Relaxed structures from a DFT study of the aqueous oxidation of the Ga-P bond of Ga(OH)2(H2O)-PH2 (a cluster model of GaP) by H2O2; 3 further explicit waters, multistep oxidation

They can include metastable forms and fragments. Learned potentials proposed many of the starting structures.

An intermediate (1 Ga, 14 H, 8 O and 1 P atoms, singlet), relaxed in B3LYP-D4 in a continuum of water:
24
pbc="F F F"
O 1.918 0.508 -0.135
Ga 0.368 -0.103 0.721
O 0.394 -1.45 2.011
O 0.068 -1.536 -0.728
P 0.751 1.93 2.405
O -1.222 0.9 0.438
O -2.301 0.195 -0.24
O 0.972 1.893 -2.264
O -1.185 -3.33 0.878
O -0.957 0.042 -2.645
H 2.373 -0.231 -0.568
H 0.314 -1.119 2.917
H -0.329 -1.139 -1.546
H -0.53 -2.252 -0.395
H -0.156 2.175 3.458
H 1.96 1.965 3.13
H -2.125 -3.162 1.048
H -2.005 0.202 -1.18
H 1.39 1.428 -1.487
H 1.672 1.964 -2.929
H 0.793 3.218 1.832
H -0.697 -2.723 1.493
H -1.205 -0.125 -3.566
H -0.26 0.752 -2.651

The products' complex (1 Ga, 14 H, 8 O and 1 P atoms, singlet), relaxed in B3LYP-D4 in a continuum of water:
24
pbc="F F F"
O -0.937 -0.643 -0.869
Ga 0.868 -0.012 -0.466
O 0.751 1.345 0.769
O 1.656 -1.462 0.354
P -1.167 -1.814 2.54
O -1.923 -1.835 1.232
O 2.564 -0.892 2.856
O 1.529 0.589 -2.085
O -0.16 2.552 -2.872
O -2.345 1.346 -1.816
H -1.546 0.098 -1.19
H 0.322 2.129 0.396
H 2.278 -1.932 -0.221
H 2.254 -1.101 1.938
H -0.487 -0.61 2.79
H -1.992 -2.002 3.662
H -1.367 -1.097 -0.079
H 1.581 -0.119 -2.746
H -1.604 1.866 -2.228
H 0.503 1.84 -2.663
H -0.168 2.622 -3.838
H -0.181 -2.808 2.654
H -2.705 1.918 -1.12
H 2.276 0.021 3.002
